First-principles data

Formula, Symmetry, Theory, Atomic volume [Å3/atom]
MnV3N4, Pm-3m, r²SCAN, 9
LaYMoO6, #41, r2SCAN+rVV10, 14